Relaxed structures from a DFT study of W(cyclo[CCHCHCHCHCH]) adsorbed on W(110)

They can include metastable forms and reference structures, such as a clean host or a free molecule. Learned potentials proposed many of the starting structures, and made any amorphous part.

A slab (C6H5W65), relaxed in rev-vdW-DF2 with the first 32 atoms held:
76
Lattice="10.9878 0 0 -3.6626 10.3594 0 0 0 25" pbc="T T F"
W 0 0 6
W 2.747 0 6
W 5.494 0 6
W 8.241 0 6
W -0.916 2.59 6
W 1.831 2.59 6
W 4.578 2.59 6
W 7.325 2.59 6
W -1.831 5.18 6
W 0.916 5.18 6
W 3.663 5.18 6
W 6.41 5.18 6
W -2.747 7.769 6
W 0 7.769 6
W 2.747 7.769 6
W 5.494 7.769 6
W 0.916 1.295 8.243
W 3.663 1.295 8.243
W 6.41 1.295 8.243
W 9.156 1.295 8.243
W 0 3.885 8.243
W 2.747 3.885 8.243
W 5.494 3.885 8.243
W 8.241 3.885 8.243
W -0.916 6.475 8.243
W 1.831 6.475 8.243
W 4.578 6.475 8.243
W 7.325 6.475 8.243
W -1.831 9.064 8.243
W 0.916 9.064 8.243
W 3.663 9.064 8.243
W 6.41 9.064 8.243
W 2.713 7.743 10.448
W 0.006 0.011 10.493
W 8.244 0.004 10.489
W -0.895 2.603 10.47
W 1.853 2.579 10.497
W 4.598 2.572 10.5
W 7.349 2.606 10.481
W 0.917 5.168 10.488
W 3.671 5.168 10.481
W 6.408 5.189 10.484
W 9.149 5.183 10.496
W -0.031 7.753 10.457
W 5.482 7.776 10.492
W 8.221 7.787 10.502
W -0.905 10.352 10.511
W 1.829 10.353 10.5
W 0.009 3.884 12.648
W 5.511 3.922 12.638
W 8.254 3.929 12.64
W 1.828 6.436 12.612
W -0.919 6.492 12.647
W 3.607 8.976 12.631
W 0.956 1.286 12.676
W 3.708 1.332 12.732
W 9.217 1.369 12.679
W 2.779 3.868 12.661
W 4.584 6.46 12.654
W 7.321 6.512 12.668
W 0.899 8.996 12.718
W -1.835 9.073 12.668
W 6.472 1.351 12.755
W 6.37 9.141 12.797
C 5.254 0.742 14.543
C 1.994 9.643 14.458
W 4.494 10.249 14.562
H 4.181 0.949 14.863
C 6.287 1.523 15.269
H 6.239 2.618 15.28
H 2.787 7.972 15.643
C 2.709 9.059 15.571
C 7.029 0.923 16.344
C 3.319 9.88 16.56
H 7.567 1.571 17.036
H 3.818 9.434 17.422

A slab (C6H5W65), relaxed in rev-vdW-DF2 with the first 32 atoms held:
76
Lattice="10.9878 0 0 -3.6626 10.3594 0 0 0 25" pbc="T T F"
W 0 0 6
W 2.747 0 6
W 5.494 0 6
W 8.241 0 6
W -0.916 2.59 6
W 1.831 2.59 6
W 4.578 2.59 6
W 7.325 2.59 6
W -1.831 5.18 6
W 0.916 5.18 6
W 3.663 5.18 6
W 6.41 5.18 6
W -2.747 7.769 6
W 0 7.769 6
W 2.747 7.769 6
W 5.494 7.769 6
W 0.916 1.295 8.243
W 3.663 1.295 8.243
W 6.41 1.295 8.243
W 9.156 1.295 8.243
W 0 3.885 8.243
W 2.747 3.885 8.243
W 5.494 3.885 8.243
W 8.241 3.885 8.243
W -0.916 6.475 8.243
W 1.831 6.475 8.243
W 4.578 6.475 8.243
W 7.325 6.475 8.243
W -1.831 9.064 8.243
W 0.916 9.064 8.243
W 3.663 9.064 8.243
W 6.41 9.064 8.243
W 4.603 2.608 10.448
W 2.74 0.003 10.477
W 5.493 0.005 10.494
W -0.898 2.58 10.503
W 1.828 2.604 10.502
W 7.344 2.582 10.492
W -1.814 5.167 10.497
W 0.911 5.196 10.483
W 3.658 5.187 10.495
W 6.416 5.178 10.492
W 8.238 7.741 10.455
W -0.006 7.77 10.495
W 2.732 7.783 10.501
W 5.484 7.768 10.494
W 7.32 10.348 10.486
W 4.565 10.358 10.481
W 3.72 1.345 12.633
W 2.781 3.925 12.634
W 5.513 3.883 12.628
W 7.33 6.461 12.639
W 6.378 9.015 12.621
W 6.445 1.291 12.671
W 9.164 1.3 12.688
W 8.256 3.887 12.664
W -0.898 6.455 12.675
W 1.815 6.497 12.659
W 4.571 6.477 12.663
W -1.87 9.011 12.66
W 3.638 9.066 12.664
W 0.906 1.258 12.782
W -0.004 3.89 12.761
W 0.878 9.095 12.78
W 2.659 0.112 14.543
C 0.509 2.675 14.493
C -0.342 1.476 14.648
H 9.522 1.68 14.728
H 2.45 3.468 15.13
C 1.751 2.619 15.233
C 0.145 0.374 15.484
H 6.854 9.829 15.543
C 2.073 1.664 16.228
C 1.223 0.517 16.369
H 2.905 1.843 16.911
H -2.263 10.13 17.147

A slab (C6H5W65), relaxed in rev-vdW-DF2 with the first 32 atoms held:
76
Lattice="10.9878 0 0 -3.6626 10.3594 0 0 0 25" pbc="T T F"
W 0 0 6
W 2.747 0 6
W 5.494 0 6
W 8.241 0 6
W -0.916 2.59 6
W 1.831 2.59 6
W 4.578 2.59 6
W 7.325 2.59 6
W -1.831 5.18 6
W 0.916 5.18 6
W 3.663 5.18 6
W 6.41 5.18 6
W -2.747 7.769 6
W 0 7.769 6
W 2.747 7.769 6
W 5.494 7.769 6
W 0.916 1.295 8.243
W 3.663 1.295 8.243
W 6.41 1.295 8.243
W 9.156 1.295 8.243
W 0 3.885 8.243
W 2.747 3.885 8.243
W 5.494 3.885 8.243
W 8.241 3.885 8.243
W -0.916 6.475 8.243
W 1.831 6.475 8.243
W 4.578 6.475 8.243
W 7.325 6.475 8.243
W -1.831 9.064 8.243
W 0.916 9.064 8.243
W 3.663 9.064 8.243
W 6.41 9.064 8.243
W 1.82 2.563 10.449
W 0.013 0.017 10.456
W 5.494 0.004 10.486
W 8.248 0.018 10.485
W 4.571 2.593 10.499
W 7.316 2.595 10.497
W 10.061 2.596 10.49
W 0.92 5.173 10.504
W 3.656 5.17 10.491
W 6.39 5.197 10.513
W 9.151 5.181 10.487
W 2.751 7.743 10.505
W -2.741 7.766 10.486
W 0.011 7.765 10.49
W 5.477 7.781 10.47
W -0.908 10.353 10.483
W 0.915 1.283 12.616
W -0.032 3.865 12.64
W 6.47 9.111 12.637
W 3.657 1.299 12.652
W 6.383 1.319 12.691
W 9.131 1.281 12.693
W 2.673 3.842 12.664
W 5.536 3.88 12.7
W 8.221 3.901 12.671
W -0.917 6.466 12.657
W 1.814 6.499 12.737
W 7.377 6.513 12.674
W -1.791 9.057 12.667
W 0.882 9.074 12.676
W 3.585 9.147 12.695
W 4.657 6.552 12.827
C 2.981 5.148 14.293
C 4.461 5.101 14.461
W 5.017 8.432 14.585
H 4.91 4.078 14.719
C 2.183 5.985 15.157
H 1.115 5.779 15.269
C 5.069 6.199 15.257
H 6.098 6.013 15.583
C 2.798 6.858 16.072
C 4.201 6.973 16.144
H 2.182 7.42 16.777
H 4.653 7.436 17.033

A slab (C6H5W65), relaxed in rev-vdW-DF2 with the first 32 atoms held:
76
Lattice="10.9878 0 0 -3.6626 10.3594 0 0 0 25" pbc="T T F"
W 0 0 6
W 2.747 0 6
W 5.494 0 6
W 8.241 0 6
W -0.916 2.59 6
W 1.831 2.59 6
W 4.578 2.59 6
W 7.325 2.59 6
W -1.831 5.18 6
W 0.916 5.18 6
W 3.663 5.18 6
W 6.41 5.18 6
W -2.747 7.769 6
W 0 7.769 6
W 2.747 7.769 6
W 5.494 7.769 6
W 0.916 1.295 8.243
W 3.663 1.295 8.243
W 6.41 1.295 8.243
W 9.156 1.295 8.243
W 0 3.885 8.243
W 2.747 3.885 8.243
W 5.494 3.885 8.243
W 8.241 3.885 8.243
W -0.916 6.475 8.243
W 1.831 6.475 8.243
W 4.578 6.475 8.243
W 7.325 6.475 8.243
W -1.831 9.064 8.243
W 0.916 9.064 8.243
W 3.663 9.064 8.243
W 6.41 9.064 8.243
W 0.004 0.008 10.49
W 8.237 0.003 10.485
W -0.893 2.604 10.462
W 1.847 2.581 10.489
W 4.602 2.576 10.5
W 7.343 2.599 10.486
W 0.918 5.171 10.49
W 3.67 5.17 10.485
W 6.406 5.187 10.488
W 9.149 5.179 10.498
W 2.715 7.747 10.456
W -0.029 7.75 10.46
W 5.481 7.771 10.494
W 8.225 7.78 10.501
W -0.91 10.348 10.502
W 1.829 10.35 10.502
W 0.011 3.881 12.644
W 8.252 3.923 12.644
W 1.832 6.45 12.624
W 3.628 9.011 12.643
W 0.934 1.281 12.676
W 3.653 1.333 12.688
W 9.203 1.362 12.659
W 2.763 3.874 12.658
W 5.509 3.902 12.655
W -0.914 6.492 12.65
W 4.59 6.466 12.657
W 7.329 6.499 12.673
W 0.916 9.002 12.728
W -1.827 9.063 12.663
W 6.446 1.354 12.811
W 6.405 9.096 12.783
C 2.003 9.789 14.447
C 5.111 0.827 14.492
W 4.626 10.244 14.542
H 3.984 0.926 14.701
C 5.952 1.817 15.139
H 5.557 2.829 15.293
C 2.763 9.355 15.613
H 2.828 8.292 15.854
C 6.959 1.342 16.071
C 3.329 10.342 16.473
H 7.512 2.083 16.651
H 3.87 10.05 17.377

A slab (C6H5W65), relaxed in rev-vdW-DF2 with the first 32 atoms held:
76
Lattice="10.9878 0 0 -3.6626 10.3594 0 0 0 25" pbc="T T F"
W 0 0 6
W 2.747 0 6
W 5.494 0 6
W 8.241 0 6
W -0.916 2.59 6
W 1.831 2.59 6
W 4.578 2.59 6
W 7.325 2.59 6
W -1.831 5.18 6
W 0.916 5.18 6
W 3.663 5.18 6
W 6.41 5.18 6
W -2.747 7.769 6
W 0 7.769 6
W 2.747 7.769 6
W 5.494 7.769 6
W 0.916 1.295 8.243
W 3.663 1.295 8.243
W 6.41 1.295 8.243
W 9.156 1.295 8.243
W 0 3.885 8.243
W 2.747 3.885 8.243
W 5.494 3.885 8.243
W 8.241 3.885 8.243
W -0.916 6.475 8.243
W 1.831 6.475 8.243
W 4.578 6.475 8.243
W 7.325 6.475 8.243
W -1.831 9.064 8.243
W 0.916 9.064 8.243
W 3.663 9.064 8.243
W 6.41 9.064 8.243
W -0.933 10.33 10.446
W 8.236 0.012 10.49
W 10.978 0.005 10.482
W -0.913 2.594 10.493
W 1.83 2.588 10.489
W 4.59 2.587 10.48
W 7.321 2.596 10.496
W -1.826 5.172 10.499
W 0.93 5.177 10.5
W 3.658 5.19 10.498
W 6.421 5.195 10.473
W -0.002 7.758 10.481
W 2.737 7.777 10.504
W 5.495 7.769 10.477
W 8.238 7.769 10.49
W 1.837 10.355 10.498
W 3.596 1.299 12.639
W -0.931 6.459 12.63
W 7.318 6.469 12.643
W -1.841 9.066 12.632
W 0.882 1.31 12.661
W 9.151 1.298 12.651
W 0.022 3.901 12.671
W 2.774 3.915 12.735
W 5.517 3.902 12.675
W 8.257 3.864 12.665
W 1.849 6.497 12.708
W 4.579 6.491 12.663
W 0.846 9.058 12.711
W 3.771 9.052 12.697
W 6.425 9.067 12.652
W 6.377 1.261 12.817
C 2.557 9.644 14.318
W 4.663 2.413 14.53
C 1.648 8.515 14.686
H 2.114 7.537 14.948
C 6.134 0.545 15.136
C 0.398 8.873 15.33
H 7.08 0.918 15.543
H -0.346 8.095 15.524
C 4.957 0.72 15.984
C 0.25 10.112 15.954
H -0.661 10.305 16.527
H 5.047 1.341 16.89

A slab (C6H5W65), relaxed in rev-vdW-DF2 with the first 32 atoms held:
76
Lattice="10.9878 0 0 -3.6626 10.3594 0 0 0 25" pbc="T T F"
W 0 0 6
W 2.747 0 6
W 5.494 0 6
W 8.241 0 6
W -0.916 2.59 6
W 1.831 2.59 6
W 4.578 2.59 6
W 7.325 2.59 6
W -1.831 5.18 6
W 0.916 5.18 6
W 3.663 5.18 6
W 6.41 5.18 6
W -2.747 7.769 6
W 0 7.769 6
W 2.747 7.769 6
W 5.494 7.769 6
W 0.916 1.295 8.243
W 3.663 1.295 8.243
W 6.41 1.295 8.243
W 9.156 1.295 8.243
W 0 3.885 8.243
W 2.747 3.885 8.243
W 5.494 3.885 8.243
W 8.241 3.885 8.243
W -0.916 6.475 8.243
W 1.831 6.475 8.243
W 4.578 6.475 8.243
W 7.325 6.475 8.243
W -1.831 9.064 8.243
W 0.916 9.064 8.243
W 3.663 9.064 8.243
W 6.41 9.064 8.243
W 2.756 0.002 10.495
W 5.503 0.024 10.457
W 8.244 0.001 10.499
W 1.826 2.581 10.474
W 4.564 2.603 10.504
W 7.32 2.593 10.498
W 10.072 2.587 10.499
W 0.912 5.163 10.486
W 3.656 5.184 10.475
W 6.392 5.189 10.504
W 9.137 5.163 10.457
W 0.014 7.759 10.482
W 2.761 7.779 10.486
W 5.5 7.777 10.475
W 8.242 7.761 10.495
W -3.656 10.354 10.499
W 6.393 1.298 12.642
W -0.013 3.863 12.642
W 8.232 3.899 12.642
W 3.678 9.084 12.642
W 0.916 1.276 12.654
W 3.636 1.291 12.662
W 9.15 1.3 12.663
W 2.738 3.884 12.745
W 5.518 3.868 12.677
W -0.931 6.47 12.699
W 1.825 6.479 12.748
W 4.575 6.483 12.746
W 7.32 6.501 12.662
W -1.83 9.063 12.715
W 0.915 9.08 12.699
W 6.427 9.071 12.654
W 0.176 7.644 14.61
C 4.286 4.736 14.684
C 1.819 4.962 14.839
C 3.252 6.986 14.842
C 2.984 4.108 14.928
C 4.444 6.172 14.93
C 1.887 6.433 14.928
H 5.164 4.115 14.979
H 0.86 4.509 15.132
H 3.36 8.041 15.133
H 2.926 3.169 15.48
H 5.311 6.539 15.481
